Within r2SCAN, WP (10-12) (space group P6_3/mmc, No. 194) is found to have a work function of 4.64 eV.
BeZrY2B5 (11-26) (space group P-6m2, No. 187) was studied in r2SCAN, where its work function equals 3.39 eV.